DFT results

Q: What does r2SCAN on HSE06 geometries give for B on Si's site next to a vacancy of Si in zinc-blende SiGe [F-43m] (an ordered alloy, charge 0, spin 1/2, about Cs symmetry, nucleus: Ge with 3 Si at 2.41 to 2.46 Å, 3.7 Å from the atom with the most spin, mean of 2 alike)?
A: The net spin on the atom (in its Voronoi cell) is 0.062 electrons.

Task: estimate the HSE06-D3(BJ) on r2SCAN+rVV10 geometries result for one CO2 on free-standing 1L h-BN with a ring hexavacancy (6 edge atoms, one H each) (remark: r2SCAN+rVV10 missed its lab check on the few such cases measured; bonds of the sheet break open; the molecule pulls one of the sheet's atoms from its place; one such state, which may not be the lowest).
Answer: energy relative to the free gas (chemisorbed) -0.65 eV

Q: What does ωB97M-V//ωB97X-D3(BJ) give for the gas-phase ligand exchange TiBr4 + Al(CH3)3 → Ti(CH3)Br3 + Al(CH3)2Br?
A: The Eckart tunneling factor at the highest transition state (100 °C) is 1, the Eckart tunneling factor at the highest transition state (200 °C) is 1, the Eckart tunneling factor at the highest transition state (300 °C) is 1 and the Eckart tunneling factor at the highest transition state (400 °C) is 1.

Q: What does DFT-r2SCAN give for O interstitial in amorphous InGaZnO4 (at a site where it rests at charge 0 as a peroxide ion, with O bonded to Ga at 1.94 Å, In at 2.21 Å, and O bonded to In at 2.10 Å, Zn at 2.17 Å, Fermi level at the conduction band minimum, against ½O2) (remark: a learned potential made the glass; not checked against measurements, and a related check on crystals missed; a single hole may be bound too weakly; one site in one model)?
A: The formation energy (charge -1) is -0.41 eV.

Task: estimate the PBE0-D3(BJ) result for the gas-phase reaction Cu(dmap)2 + HF → CuF(dmap) + Hdmap (dmap: 1-dimethylamino-2-propoxo) (remark: not checked against measurements; the saddle lies below the separated products; the reactants first form a complex; the barrier from the reactants' complex may be much higher).
Answer: activation enthalpy at 298 K (one step, from separated reactants) -56.8 kJ/mol and activation entropy at 298 K and 1 bar (one step, from separated reactants) -151 J/(mol K)

Q: What does DFT-PBEsol give for a CaTiO3-based perovskite alloy with 1 Y on the Ca sublattice and 1 Al on the Ti sublattice per 8 formula units (SG P1, 1 SQS cell, unstressed, pc axes a ≤ b ≤ c) (remark: the same calculation in PBEsol on the r2SCAN+rVV10 structure missed its lab check)?
A: The optical permittivity along a is 5.89, the optical permittivity along b is 5.93 and the optical permittivity along c is 5.82.

Q: What does DFT-r2SCAN give for a Ga atom (neighbours O at 1.78, 1.88, 1.91 and 1.94 Å; nearest metal Ga at 2.79 Å; 1.91 Å from the defect) at an O vacancy (charge +1; the missing O was bonded to 3 Ga; nearest metals Ga at 1.8 Å, Ga at 1.8 Å, Ga at 1.9 Å, Ga at 3.4 Å and Ga at 3.5 Å) in a-Ga2O3 (remark: a learned potential made the glass; this form is never the stable one in HSE06)?
A: The net s spin on the atom (in its PAW sphere) is 0.001 electrons, the net p spin on the atom (in its PAW sphere) is 0.005 electrons and the net d spin on the atom (in its PAW sphere) is 0.008 electrons.

Task: estimate the DFT-r2SCAN result for the N_C-P_C complex in 4H-CSi (4H polytype, charge 0, on the C site with 4 Si at 1.89 Å and the C site with 4 Si at 1.88 to 1.90 Å, atom: N with 4 Si at 1.82 to 1.97 Å, part of the defect).
Answer: Bader charge of N (ground state) -2.32 e

Q: What does ωB97M-V/SMD//B3LYP-D4 give for the second transition state in the aqueous oxidation of the Si-C bond of SiF3-CH3 (a cluster model of a low-k organosilicate) by H2O2 (3 further explicit waters, etchant at 1 mol/L, multistep oxidation; at this point: C-O forms, Si-C breaks and O-O breaks) (remark: probably too high, as this functional overestimates saddles with a long O-O bond)?
A: The Si-C Wiberg bond order (bond to the leaving group) is 0.52, the intrinsic atomic orbital charge on the central Si is 1.98 e and the intrinsic atomic orbital charge on the leaving C is -0.80 e.

Q: What does DFT-PBEsol give for rutile TiO2 with 4 O replaced by F and 1 titanium vacancy in a supercell of 8 formula units (lowest-energy config. found, stress = 0, SG C2/m, ideal rutile axes a ≤ b) (remark: the same calculation in PBEsol on the r2SCAN+rVV10 structure missed its lab check)?
A: The optical permittivity along a is 5.80, the optical permittivity along b is 5.80 and the optical permittivity along c is 6.36.

Task: estimate the r2SCAN+rVV10 result for the reaction [C6H4N3]* + HfCl4 → Cl* + [C6H4N3]HfCl3 at a full inhibitor layer of benzotriazole (bound by benzotriazole + NH2* → C6H4N3* + NH3; 3.4 per nm²), less one molecule per cell, on a-Si3N4 with 4.3 NH2/nm² and 4.3 NH/nm² (slab cell with a surface area of 1.16 nm²) (remark: an unconfirmed saddle; one patch of a glass that a learned potential made; the slab has a lower form).
Answer: Bader charge of the reacting Si atom at the transition state 3.08 e, Bader charge of the reacting N atom at the transition state -0.17 e, Bader charge of the reacting Hf atom at the transition state 2.50 e and Bader charge of the reacting Cl atom at the transition state -0.73 e

Task: estimate the DFT-r2SCAN result for an In atom (bonded to 6 O; 3.38 Å from the defect) at an O vacancy holding two H (charge +2; as one H on metal and a hydroxyl; the missing O was bonded to 4 In; nearest metals In at 2.0 Å, In at 2.1 Å, In at 2.7 Å, In at 2.8 Å and In at 3.8 Å) in a-In2O3 (remark: such values missed their lab check, which had only other elements; a learned potential made the glass).
Answer: quadrupole coupling C_Q of ¹¹⁵In -177 MHz and field-gradient asymmetry η 0.14

Q: What does r2SCAN + SOC + Boltzmann transport with a constant mean free path give for CaNiGa2 [Cmcm] (r2SCAN structure, axes a < c < b) (remark: not checked against measurements)?
A: The transverse orbital magnetoresistance Δρ/ρ (averaged over three axes, with field times mean free path at 100 T nm) is 2.5 %, the transverse orbital magnetoresistance Δρ/ρ (averaged over three axes, with field times mean free path at 1000 T nm) is 60 %, the longitudinal orbital magnetoresistance Δρ/ρ (averaged over three axes, with field times mean free path at 100 T nm) is 0.46 % and the longitudinal orbital magnetoresistance Δρ/ρ (averaged over three axes, with field times mean free path at 1000 T nm) is 10 %.

Task: estimate the DFT-r2SCAN result for an In atom (bonded to 6 O; 3.88 Å from the defect) at an O vacancy holding one H (charge +1; as H on metal; the missing O was bonded to 1 In, 1 Ga and 2 Zn; nearest metals Ga at 1.8 Å, Zn at 2.0 Å, Zn at 2.4 Å, In at 2.6 Å and Zn at 3.5 Å) in amorphous In-Ga-Zn oxide (In:Ga:Zn = 2:1:3) (remark: not checked against measurements; a learned potential made the glass; without the cell's charged background, about 0.2 eV higher per unit of positive charge; with the core hole its sign may differ).
Answer: initial-state In 1s binding-energy shift (relative to its element's mean in the defect-free film) 0.45 eV and initial-state In 1s binding-energy shift (relative to the same atom without the defect) 0.02 eV

Q: What does PBE0-D3(BJ)//ωB97X-D3(BJ) give for the gas-phase dissociative electron attachment e⁻ + BH2(CO) → BH(CO) + H⁻ (remark: not checked against measurements)?
A: The thermochemical threshold energy at 0 K is 3.11 eV.

Task: estimate the ωB97M-V/C-PCM//B3LYP-D4 result for the aqueous oxidation of the Ge-Ge bond of GeHF2-GeH3 (a cluster model of germanium) by H2O2 (3 further explicit waters, etchant at 1 mol/L, multistep oxidation) (remark: this method missed its lab check; the change with temperature is unreliable; ωB97M-V's barriers for Ge and SiGe are far above those from measured etch rates).
Answer: log10 of the Eyring rate per bond in s⁻¹ (80 °C, 1 mol/L of etchant) -5.4

Task: estimate the LAK ΔSCF on r2SCAN geometries result for an In atom (with a share of the trapped electrons; neighbours O at 2.18, 2.25, 2.32 and 2.45 Å; nearest metal Zn at 2.91 Å; 2.85 Å from the defect) at an O vacancy holding one H (charge -1; as H on metal; the missing O was bonded to 1 In, 1 Ga and 2 Zn; nearest metals Ga at 1.9 Å, Zn at 2.0 Å, Zn at 2.3 Å, In at 2.9 Å and Zn at 3.5 Å) in amorphous In-Ga-Zn-O (In:Ga:Zn = 1:3:6) (remark: not checked against measurements; a learned potential made the glass; it may ionize in a larger cell; metals trap two of the electrons, and in HSE06 such forms are almost never as stable as charge +1; without the cell's charged background, about 0.2 eV higher per unit of positive charge).
Answer: core-level In 3d binding-energy shift (relative to its element's mean in the defect-free film) -1.00 eV

Task: estimate the HSE06+D3(BJ)//r2SCAN+rVV10 result for a 2-atom Pt cluster on bare Si(100), with buckled dimers (p(2×2)) (lowest form found, including any reaction with the surface) (remark: the same calculation in r2SCAN+rVV10 missed its lab check; it reacts with the surface, and a lower structure may well be missing; the program warned about an electronic state).
Answer: binding energy per atom against free atoms (positive if bound) 5.26 eV

Q: What does optB88-vdW//rev-vdW-DF2 give for SiIOH on Si-terminated h-MoSi2(10-11) (remark: the same calculation in rev-vdW-DF2 missed its lab check)?
A: The formation energy (against H2O(g), SiH4(g), HI(g) and H2(g)) is -2.63 eV.

Task: estimate the rev-vdW-DF2 result for CCCHCCF2 adspecies on the Al termination of CuAl2(001) (theta phase) (remark: this method missed its lab check).
Answer: formation energy (against CH4(g), HF(g) and H2(g)) 7.92 eV

Task: estimate the PBE0-D3(BJ) result for the gas-phase reaction SiI(OMe)3 → Si(OMe)3 + I.
Answer: Si-I distance to the leaving ligand in the reactant 2.460 Å, total Wiberg-Mayer bond order to the leaving ligand 0.86, relaxed force constant of the bond that breaks 166 N/m, Bader charge on the leaving ligand in the reactant -0.65 e and electronic dissociation energy to unrelaxed fragments 380 kJ/mol

Task: estimate the DFT-r2SCAN result for tetragonal (P42/nmc) Hf0.5Zr0.5O2 with Pb on 9.38% of the cation sites and compensating vacancies on 4.69% of the O sites (stress-free, one quasi-random Zr15Hf14Pb3O61 cell) (remark: not checked against measurements; the tetragonal cell is distorted, and is tetragonal only on average).
Answer: shortest edge of the pseudocubic cell 5.116 Å, middle edge of the pseudocubic cell 5.159 Å and longest edge of the pseudocubic cell 5.227 Å

Task: estimate the r2SCAN + SOC result for B2 AuY [Pm-3m] (r²SCAN geometry).
Answer: mean Fermi velocity 7.33 ×10⁵ m/s

Task: estimate the PBEsol ΔSCF on r2SCAN+rVV10 geometries result for a Cl atom (bonded to B, and to Mo of the surface; one of 3 alike) of intact adsorbed BCl3 on pristine Mo(110) (surface coverage 0.89 nm⁻²) (remark: not checked against measurements; at best metastable, as a reacted form is lower).
Answer: core-level Cl 2p3/2 binding-energy shift (relative to Cl bonded to B in gaseous BCl3, after adding the adsorbate-free surface's work function) -2.38 eV

Task: estimate the CCSD(T)//ωB97X-D3(BJ) result for the gas-phase dissociative electron attachment e⁻ + (CH2SiCl2)2 → C2H4Cl3Si2 (SMILES Cl[Si]1C[Si](Cl)(Cl)C1) + Cl⁻ (parent molecule: 1,1,3,3-tetrachloro-1,3-disilacyclobutane) (remark: not checked against measurements).
Answer: thermochemical threshold energy at 0 K 1.21 eV

Task: estimate the DFT-r2SCAN result for a Na_Hf center in monoclinic HfO2 (spin magnetic moments of 0 and 1 μB in charge states -1 and -2, respectively) (remark: one charge is never the lowest (negative U); one vibration describes it poorly; such values missed their lab check).
Answer: effective phonon energy (charge -1, along the -1/-2 configuration coordinate) 56 meV and effective phonon energy (charge -2, along the -1/-2 configuration coordinate) 52 meV

Task: estimate the harmonic transition-state theory on optB88-vdW//rev-vdW-DF2 result for the reaction Co(iPr-amd)* → Co(CH3CH(CH3)NC(CH3)NC(CH3)CH3)* + H* on Co/Si-terminated CoSi(100) (iPr-amd: N,N'-diisopropylacetamidinate) (remark: the same calculation in rev-vdW-DF2 missed its lab check on barriers; the barrier may be too low, as DFT didn't follow the whole path).
Answer: log10 of the forward rate constant in s⁻¹ (200 °C) 1.9, log10 of the forward rate constant in s⁻¹ (300 °C) 3.9, log10 of the forward rate constant in s⁻¹ (400 °C) 5.4 and log10 of the backward rate constant in s⁻¹ (300 °C, per site at unit coverages) 4.3

Q: What does r2SCAN+rVV10 give for AlN(10-10) slab, initially bare, with H surface coverage of 2.2 atoms per square nanometre (A = 0.93 nm² per surface cell)?
A: The mean Bader charge (added H bonded to 1 N) is 0.35 e and the mean H-N bond length (added H bonded to 1 N) is 1.022 Å.

Q: What does DFT-r2SCAN give for Rh on Ti's site in TiSi2 [Fddd] (with a the shortest axis and c the longest) (remark: not checked against measurements)?
A: The formation energy relative to that of Rh's most stable site (extreme Ti-rich limit, where a native defect costs no energy) is 0.51 eV, the formation energy relative to that of Rh's most stable site (extreme Si-rich limit, where a native defect costs no energy) is 0.00 eV and the formation energy relative to that of Rh's most stable site (chemical potentials midway between their two extremes) is 0.00 eV.

Q: What does optB88-vdW on rev-vdW-DF2 geometries give for an ordered monolayer of the phosphonic acid C2H7O3P (R-PO(OH)2 → RPO3H* + H*, R = ethyl, H* on a surface anion) on bare monoclinic ZrO2(-111) (remark: this kind of calculation missed its lab check; at one density or more, a proton has passed between the heads, so the equation gives their average form; at one density or more, protons moved, so the layer isn't quite the equation's product)?
A: The packing density with the lowest energy per molecule (out of 2.25 and 4.51) is 2.25 molecules/nm².

Task: estimate the HISS + transition-state theory with a kT/h prefactor result for a regular O atom near the interface of amorphous Al2O3 on amorphous InGaZnO4 (6.6 Å into the amorphous InGaZnO4 from interface 2, total charge +1, reaction: O-H → H on another O, sought towards the channel's middle) (remark: one path at one site in one model; may include a change elsewhere in the stack; the products have a lower arrangement; not checked against measurements).
Answer: log10 of the zero-point-corrected reverse rate per second (at 125 °C) 4.7 and log10 of the zero-point-corrected reverse rate per second (at 400 °C) 8.3

Task: estimate the r2SCAN on r2SCAN+rVV10 geometries result for a 180° domain wall of (010) orientation in Hf0.875Zr0.125O2 in its polar orthorhombic Pca2_1 structure (tetragonal order parameter reversed, polar layers in phase, local symmetry Pbca, one randomly generated arrangement with 168 sites) (remark: not checked against measurements).
Answer: wall energy -26 mJ/m² and mean barrier for the wall to move one step, held flat (with oxygen crossing the cation plane) 260 mJ/m²